compound; symmetry; functional; remark; net magnetic moment [μB/atom]
Ca3NiV12O32; C2/m; r2SCAN+U; the magnetic order is undecided; 0.0
Sc5As4Te; Immm; r2SCAN+rVV10; -; 0.0
D03 TaW3; -; r²SCAN; -; 0.0
O3-NaRhO2; R-3m; r²SCAN; -; 0.0
Pd3Te2; Cmcm; revTPSS; -; 0.0
RhIr5; Cmmm; r²SCAN; -; 0.0
Y15Ag16RhSe32; P1; HSE; -; 0.0
Zn31SnO16Se16; C2; r2SCANh; -; 0.0
RaSrO2; R-3m; r²SCAN; -; 0.0
YAlN2; Pna2_1; HSE; -; 0.0
CsHgSbSe3; Cmc21; r2SCAN+rVV10; -; 0.0
KDyO2; R-3m; optB86b-vdW; 4f moments left out; 0.0